formula; space group; functional; remark; result
RbGeBiI6; P312; DFT-PBEsol; -; bulk modulus 9 GPa
Fe2Mo; P6_3/mmc; WC; doubtful; "density of states within about 0.4 eV of the Fermi level 1.182 states/eV per atom; spin polarisation near the Fermi level 10.79 %; largest spin moment on one atom 1.065 μB"